tetragonal Ge2CO2 (I-4m2, No. 119), freestanding sheet, number of layers: 5 by SevenNet-0+D3(BJ) (machine-learned potential) → cleaving energy 0.5 J/m2
W2Mo3, (100) film, about 13 Å thick ({211} on the underlying cubic axes), with Co for the outermost Mo by PBEsol → calculated bandgap 0.0 eV